a-InGaZnO4 (cooling rate 3 K/ps), O atom (neighbours In at 2.05 Å (which has 5 O), In at 2.06 Å (4 O), In at 2.17 Å (5 O); 3.0 Å from the defect) at an O vacancy (charge +2; the missing O was bonded to 2 In, 1 Ga and 1 Zn; nearest metals In at 2.4 Å, In at 2.5 Å, Zn at 2.5 Å, Ga at 2.9 Å and Ga at 3.4 Å) | r²SCAN ΔSCF (remark: not checked against measurements; a learned potential made the glass; without the cell's charged background, about 0.2 eV higher per unit of positive charge) | O 1s core-level binding energy shift relative to the O average in the defect-free film: 0.12 eV